Computed values

Crystal, System, Functional, Mean B–Si distance over 4 neighbors of the defect B atom in a 96-site cell with one k-point [Å]
4H-SiC, "B_C defect, 4H polytype, charge 0, nearly C3v symmetry", PBEsol at r²SCAN's lattice, 1.934